DFT results

Compound	Symmetry	Method	Result
TcClF3	Cmmm	HSE	theoretical E_g^dir 2.90 eV
Ti3Pd4As4	I-42m	HSE	theoretical E_g^dir 1.29 eV; theoretical energy gap including spin-orbit interaction 1.10 eV
monoclinic AgPdZr₂F₁₁	C2/m, monoclinic	HSE	theoretical E_g^dir 3.16 eV
monoclinic CsCoRuCl₆	C2, monoclinic	HSE	theoretical E_g^dir 2.11 eV
monoclinic Cs₂PbZn₂Se₄	C2/m, monoclinic	r²SCAN+rVV10	theoretical E_g^dir 1.91 eV; theoretical energy gap including spin-orbit interaction 1.47 eV
Cu2HgSnTe4	I-42m	HSE	theoretical E_g^dir 0.40 eV; theoretical energy gap including spin-orbit interaction 0.15 eV; theoretical E_g^dir (with SOC) 0.15 eV
rhombohedral La₂CdCoO₆	R3̄, rhombohedral	r²SCAN+U	theoretical E_g^dir 1.86 eV
triclinic Ag₄Mo₅O₁₇	P1̄, triclinic	HSE	theoretical E_g^dir 2.77 eV; theoretical energy gap including spin-orbit interaction 2.74 eV
monoclinic La₃BiO₃	C2/m, monoclinic	HSE	theoretical E_g^dir 1.27 eV; theoretical energy gap including spin-orbit interaction 0.89 eV; theoretical E_g^dir (with SOC) 1.14 eV
RbMg(CO3)F	P-62m	HSE	theoretical E_g^dir 6.80 eV; theoretical energy gap including spin-orbit interaction 6.78 eV
monoclinic SnBr₄ (stannic bromide)	P2₁/c, monoclinic	HSE	theoretical E_g^dir 3.65 eV; theoretical energy gap including spin-orbit interaction 3.49 eV; theoretical E_g^dir (with SOC) 3.49 eV
cubic Rb₂LiScF₆	Fm3̄m, cubic	HSE	theoretical E_g^dir 9.39 eV; theoretical energy gap including spin-orbit interaction 9.38 eV